Computed values

formula & method & remark & result \\
\hline
freestanding monolayer h-BN with Ga substituted at the N site & r2SCAN+rVV10 & a further charge may be stable & stable charge state at midgap Fermi level 0.00 e \\
WS₂ (2H, freestanding monolayer, 2% biaxial tension) with C in place of one S atom & dielectric-dependent range-separated hybrid r2SCAN & - & stable charge state at midgap Fermi level 0.00 e; stable charge state, max. 0.00 e; most negative thermodynamically stable charge -1 e \\
substitutional Ni on the Se site in freestanding 2H-WSe₂ monolayer & r2SCAN+rVV10 & - & stable charge state at midgap Fermi level 0.00 e \\
free-standing 1T-SnS₂ ML with OH in place of one S atom & rev-vdW-DF2 & - & stable charge state at midgap Fermi level 1 e \\
substitutional Nb on the S site in freestanding 2H-MoS₂ monolayer & r2SCAN+rVV10 & - & stable charge state at midgap Fermi level 0.00 e \\
Bi adatom on a freestanding 2H-MoTe₂ monolayer & r2SCAN+rVV10 & - & stable charge state at midgap Fermi level 0.00 e \\
S substitutional at the Se site of freestanding single-layer 1T-PtSe₂ & hybrid DFT (HSE06) & - & stable charge state at midgap Fermi level 0.00 e; single stable charge state 0.00 e \\
substitutional Sb on the Se site in freestanding 2H-MoSe₂ monolayer & dielectric-dependent range-separated hybrid r2SCAN & - & stable charge state at midgap Fermi level -1 e; stable charge state, max. 1 e; most negative thermodynamically stable charge -1 e \\
platinum adatom on free-standing single-layer 1T-HfS₂ & hybrid DFT (HSE06) & - & stable charge state at midgap Fermi level 0.00 e; stable charge state, max. 1 e; most negative thermodynamically stable charge 0.00 e \\